Calculated properties

Compound & Space group & Case & Functional & Electron affinity [eV] \\
\hline
CdMg$_{2}$Te$_{4}$Zn & No. 160 & (11$\bar{2}$0) surface plane, 4.5-Å-thick slab & optB88-vdW & 3.1 \\